{"compound": "MgNb2Ru3", "space_group": "P-3m1", "method": "DFT-r2SCAN", "net magnetic moment [μB/atom]": 0.0}
{"compound": "Ag2ZrSe3", "space_group": "C2/m", "method": "DFT-r2SCAN", "net magnetic moment [μB/atom]": 0.0}
{"compound": "YSc3Ni4", "space_group": "R-3m", "method": "DFT-r2SCAN", "net magnetic moment [μB/atom]": 0.0}
{"compound": "Pb8In15SbO40", "space_group": "Cm", "method": "DFT-r2SCAN", "net magnetic moment [μB/atom]": 0.0}
{"compound": "ZrSnSe4", "space_group": "P-3m1", "method": "DFT-r2SCAN", "net magnetic moment [μB/atom]": 0.0}
{"compound": "α-Ca", "method": "r2SCAN+rVV10", "net magnetic moment [μB/atom]": 0.0}
{"compound": "Ta8Sn", "space_group": "I4/mmm", "method": "DFT-PBEsol", "net magnetic moment [μB/atom]": 0.0}
{"compound": "ordered Cd0.6Zn0.4Te0.2Se0.8", "space_group": "Cm", "method": "r2SCAN+rVV10", "net magnetic moment [μB/atom]": 0.0}
{"compound": "La2SnSb", "space_group": "Cmcm", "method": "DFT-PBEsol", "net magnetic moment [μB/atom]": 0.0}
{"compound": "PbCu3S4", "space_group": "P3m1", "method": "DFT-r2SCAN", "net magnetic moment [μB/atom]": 0.0}
{"compound": "ε-TaN", "space_group": "P-62m", "method": "DFT-PBEsol", "net magnetic moment [μB/atom]": 0.0}
{"compound": "Zr6Ni16Si7 G-phase", "method": "DFT-r2SCAN", "net magnetic moment [μB/atom]": 0.0}
{"compound": "MgIn2N2", "space_group": "R-3m", "method": "DFT-HSE06", "net magnetic moment [μB/atom]": 0.0}
{"compound": "GaSbO4", "space_group": "Cmmm", "method": "DFT-HSE06", "net magnetic moment [μB/atom]": 0.0}
{"compound": "ZrFe6Ge6", "space_group": "P6/mmm", "method": "DFT-r2SCAN", "net magnetic moment [μB/atom]": 0.0}
{"compound": "CdZn3S4", "space_group": "P-43m", "method": "DFT-HSE06", "net magnetic moment [μB/atom]": 0.0}
{"compound": "Si3As4", "space_group": "P-43m", "method": "DFT-r2SCAN", "net magnetic moment [μB/atom]": 0.0}
{"compound": "Cu2V6O15", "space_group": "P-1", "method": "DFT-r2SCAN", "remark": "the magnetic order is undecided", "net magnetic moment [μB/atom]": 0.0}
{"compound": "HfTi2N3", "space_group": "Immm", "method": "DFT-r2SCAN", "net magnetic moment [μB/atom]": 0.0}
{"compound": "CrAu4", "space_group": "I4/m", "method": "DFT-r2SCAN", "net magnetic moment [μB/atom]": 0.0}
{"compound": "BaCu3Sb2", "space_group": "C2/m", "method": "DFT-r2SCAN", "net magnetic moment [μB/atom]": 0.0}
{"compound": "BaHfSi3O9", "space_group": "P-6c2", "method": "r2SCAN0", "net magnetic moment [μB/atom]": 0.0}
{"compound": "BiCuPtS2", "space_group": "Cmc21", "method": "DFT-r2SCAN", "net magnetic moment [μB/atom]": 0.0}
{"compound": "PbHo5Te5", "space_group": "C2/m", "method": "r2SCAN+rVV10", "remark": "4f moments left out", "net magnetic moment [μB/atom]": 0.0}